Calculated properties

Formula; System; Theory; Remark; G(TS2) − G(separated reactants) for H transfer at 25 °C [kJ mol⁻¹]
aqueous-phase reaction of H2O with Si(SiH3)(OH)2-SiH3 (Si cluster model) that breaks the Si-Si bond; 4 further explicit waters, in pure water, direct path with no adduct; ωB97M-V/C-PCM//B3LYP-D4; "this method missed its lab check; in ωB97M-V/SMD it lies below a neighboring minimum, so is no barrier from that side"; 77.5